First-principles data

Task: estimate the r²SCAN+rVV10 result for trigonal potassium zinc ruthenium chloride (KZnRuCl$_6$) in P312.
Answer: magnetisation 0.051 T

Task: estimate the r2SCAN result for trigonal ScZr$_2$Co$_3$ intermetallic in P-3m1.
Answer: magnetisation 0.26 T and spin polarisation at Fermi level 59 %

Q: What does r²SCAN+U+rVV10 give for monoclinic copper neptunium chloride (Cu$_2$NpCl$_6$) in P2$_1$/c?
A: The magnetisation is 0.16 T.

Task: estimate the r²SCAN+U result for triclinic CrSn$_2$V$_3$P$_6$O$_{24}$ in P1.
Answer: magnetisation 0.18 T

Task: estimate the r²SCAN+U result for monoclinic CoCs$_2$TeO$_6$ in C2/m.
Answer: magnetisation 0.063 T

Task: estimate the r2SCAN result for tetragonal Ti$_4$Mn$_3$Co intermetallic in P4/mmm.
Answer: magnetisation 0.18 T and spin polarisation at Fermi level -65 %

Task: estimate the r2SCAN result for trigonal rubidium potassium mercury fluoride (Rb$_3$KHg$_2$F$_9$) in P-3m1.
Answer: magnetisation 0.040 T and spin polarisation at Fermi level -100 %

Task: estimate the r²SCAN+rVV10 result for rhombohedral calcium europium telluride (CaEuTe$_2$) in R-3m.
Answer: magnetisation 0.61 T and spin polarisation at Fermi level 100 %

Q: What does r²SCAN+rVV10 give for monoclinic thallium calcium plutonium bromide (TlCa$_2$PuBr$_8$) in P2/m?
A: The magnetisation is 0.14 T.

Task: estimate the r2SCAN result for rhombohedral La$_4$Cd$_3$In intermetallic in R-3m.
Answer: magnetisation 0.091 T and spin polarisation at Fermi level 20 %

Task: estimate the r2SCAN result for orthorhombic NiPd$_6$Cu$_5$ intermetallic in Cmmm.
Answer: magnetisation 0.13 T and spin polarisation at Fermi level -29 %

Q: What does r2SCAN give for orthorhombic neptunium silicide (NpSi) in Pnma?
A: The magnetisation is 1.20 T and the spin polarisation at Fermi level is 4 %.

Q: What does r2SCAN give for rhombohedral copper chromium titanium selenide (Cu$_2$Cr$_3$TiSe$_8$) in R-3m?
A: The magnetisation is 0.34 T and the spin polarisation at Fermi level is 54 %.

Task: estimate the r2SCAN result for cubic ScMnRh$_2$ intermetallic in Fm-3m.
Answer: magnetisation 0.86 T and spin polarisation at Fermi level 44 %

Q: What does r²SCAN+U give for trigonal potassium cadmium plutonium chloride (KCdPuCl$_6$) in P-31c?
A: The magnetisation is 0.20 T.

Task: estimate the r2SCAN result for LaIr2Sb2 in P4/nmm.
Answer: magnetisation 0.041 T and spin polarisation at Fermi level 12 %

Q: What does r²SCAN+rVV10 give for monoclinic Nb$_4$AgP$_2$S$_{20}$ in C2/c?
A: The magnetisation is 0.019 T and the spin polarisation at Fermi level is -99 %.

Q: What does r²SCAN+U give for orthorhombic Cu$_3$B$_6$O$_{12}$·H$_2$O in Fdd2?
A: The magnetisation is 0.12 T.

Task: estimate the r2SCAN result for V6CoIr5 in C2/m.
Answer: magnetisation 0.15 T and spin polarisation at Fermi level 15 %

Task: estimate the r2SCAN result for LaSc2Mg in P4mm.
Answer: magnetisation 0.16 T and spin polarisation at Fermi level -10 %

Q: What does r2SCAN give for orthorhombic yttrium gold boride (Y$_2$AuB$_2$) in Cmmm?
A: The magnetisation is 0.037 T and the spin polarisation at Fermi level is -2 %.

Task: estimate the r²SCAN+U result for triclinic manganese indium fluoride (MnInF$_6$) in P-1.
Answer: magnetisation 0.43 T

Q: What does r2SCAN give for monoclinic Ag$_2$LaTeO$_6$ in P2$_1$/c?
A: The magnetisation is 0.085 T and the spin polarisation at Fermi level is -90 %.

Q: What does r2SCAN give for rhombohedral VMn$_{11}$Ga$_2$Al$_2$ intermetallic in R-3m?
A: The magnetisation is 0.81 T and the spin polarisation at Fermi level is -3 %.

Task: estimate the r2SCAN result for monoclinic MnNi$_3$ intermetallic in C2/m.
Answer: magnetisation 1.48 T and spin polarisation at Fermi level -60 %
Experiment gives MnNi3 (Cu3Au type, ordered, Pm-3m) a saturation magnetisation of 1.11 T (annealed near 400 C, low temperature, approximate).

Q: What does r2SCAN give for MnNi5Sb in P4/mmm?
A: The magnetisation is 0.70 T and the spin polarisation at Fermi level is -25 %.

Q: What does r2SCAN give for bixbyite Yb$_2$O$_3$?
A: The magnetisation is 0.17 T.

Q: What does r²SCAN+U give for monoclinic Mn$_3$O$_5$F in P2/m?
A: The magnetisation is 1.32 T and the spin polarisation at Fermi level is 100 %.

Task: estimate the r2SCAN result for monoclinic Gd$_2$CuSe$_4$O$_{12}$ in P2$_1$/c.
Answer: magnetisation 0.54 T

Task: estimate the r²SCAN+rVV10 result for trigonal potassium thallium plutonium chloride (KTlPuCl$_6$) in P-31c.
Answer: magnetisation 0.16 T

Q: What does r2SCAN give for trigonal Ti$_2$Co$_4$Ga$_3$ intermetallic in P-3m1?
A: The magnetisation is 0.49 T and the spin polarisation at Fermi level is 31 %.

Task: estimate the r2SCAN result for tetragonal Fe$_2$RhPd$_9$ intermetallic in P4/mmm.
Answer: magnetisation 0.75 T and spin polarisation at Fermi level -68 %